Calculated properties

crystal & space group & case & method & remark & result \\
\hline
orthorhombic PbSnO$_3$ (lead metastannate) & No. 38 & -3% uniaxial strain along [001], other dimensions held & MACE-MPA-0 (machine-learned potential) & - & energy relative to the unstrained cell 7.644 meV/atom; uniaxial stress, positive in tension -5.970 GPa \\
trigonal LiBSe$_2$ & No. 156 & +3% biaxial strain in the (0001) plane & LDA & - & energy relative to the unstrained cell 12.52 meV/atom; mean in-plane stress, positive in tension 3.732 GPa \\
SiGe & P-3m1 & -2.4% biaxial strain in the (0001) plane & GGA-PBEsol & - & energy relative to the unstrained cell 16.52 meV/atom; mean in-plane stress, positive in tension -5.221 GPa \\
hexagonal NaNbS$_2$ & No. 194 & -0.75% biaxial strain in the (0001) plane & PET-MAD-S 1.6 (machine-learned potential) & - & energy relative to the unstrained cell 1.317 meV/atom; mean in-plane stress, positive in tension -1.581 GPa \\
orthorhombic MoGeSi & No. 65 & +2.4% uniaxial strain along [001] & GGA-PBE & - & energy relative to the unstrained cell 9.080 meV/atom; uniaxial stress, positive in tension 8.338 GPa \\
orthorhombic CuGaO$_2$ (copper gallium oxide) & No. 33 & -1.5% biaxial strain in the (100) plane, other dimensions held & GGA-PBEsol & - & energy relative to the unstrained cell 4.755 meV/atom; mean in-plane stress, positive in tension -4.527 GPa \\
trigonal ScSnGeSbSe$_5$ & No. 156 & +1% biaxial strain in the (0001) plane & r²SCAN & doubtful: it includes the strain energy of another functional's geometry & energy relative to the unstrained cell 5.659 meV/atom \\
Ta2Al3C4 & P63/mmc & +1% uniaxial strain along [1-100] & PET-MAD-S 1.6 (machine-learned potential) & - & energy relative to the unstrained cell 1.213 meV/atom; uniaxial stress, positive in tension 3.527 GPa \\